MoSeTe in R3m, isolated sheet, 4-layer by LDA (remark: doubtful) => work function 5.64 eV
CoSi2, (111) film, about 12 Å thick, with V for the outermost Si by PW91 => work function 3.44 eV
sodium superoxide, (010)-cut slab, approximately 8 Å thick, with N on the outermost O sites by GGA-PBEsol => work function 4.11 eV
cobalt, (110)-cut slab, approximately 9 Å thick, with Fe on the outermost Co sites by GGA-PBEsol => work function 4.11 eV
B2 NiMn in Pm-3m, (110) surface, 8.1 Å film by vdW-DF2 => work function 4.39 eV
(100)-oriented ordered Zr₀.₅Ti₀.₅GeSi surface in C2, film thickness 4.4 Å by LDA => work function 4.36 eV
germanium monosulfide, S-site P in a sheet, 1 in every 16 substituted by LDA => work function 4.85 eV
(001)-oriented niobium disulfide surface in P4₂/mnm, film thickness 6.6 Å by GGA-PBEsol => work function 5.20 eV
(001)-oriented indium surface in Im3̄m, film thickness 11.4 Å by GGA-PBE => work function 3.79 eV; vs measured: In (I4/mmm): work function = 4.1 eV (approximate)
(110)-oriented L10 iron palladium surface, film thickness 5.7 Å by BLYP => work function 4.12 eV
(100)-oriented MoCoNiSi₆ surface in I4mm, film thickness 5.5 Å by GGA-PBE (remark: doubtful: the cell's symmetry or starting geometry may have kept it from a lower structure) => work function 4.64 eV
(0001)-oriented δ-Pd₂Al₃ surface, film thickness 20.9 Å by GGA-PBEsol => work function 4.28 eV
MoGeSi in Pnma, (100) surface, 6.2 Å film by GGA-PBEsol => work function 4.94 eV
(010)-oriented 1T'-tantalum ditelluride surface, film thickness 5.4 Å by GGA-PBE => work function 4.95 eV
(112̄0)-oriented SrCu₂Ga surface in R3̄m, film thickness 8.5 Å by r²SCAN => work function 3.62 eV
(001)-oriented MnP-type molybdenum monoarsenide surface, film thickness 12.8 Å by GGA-PBE => work function 4.63 eV
NiAl3 in R-3m, (11-20) surface, 5.7 Å film by GGA-PBEsol => work function 4.08 eV
(112̄0)-oriented AuAlSn₂ surface in P3̄m1, film thickness 6.8 Å by GGA-PBE => work function 4.24 eV
TaWO₄, (100)-cut slab, t_film ≈ 10 Å, surface ∥ parent {110}_tet by GGA-PBEsol => work function 4.31 eV
(100)-oriented MoPtNi surface in Imm2, film thickness 6.7 Å by GGA-PBEsol => work function 4.81 eV
(0001)-oriented RuIr₂ surface in P3̄m1, film thickness 6.7 Å by GGA-PBEsol => work function 5.32 eV
ZrSb, (001) film, about 8 Å thick by r²SCAN => work function 3.93 eV
(100)-oriented ordered W₀.₅Mo₀.₅N surface in Imm2, film thickness 8.6 Å by r²SCAN => work function 4.45 eV
OsS2 in Pnnm, (100) surface, 18.0 Å film by LDA => work function 5.15 eV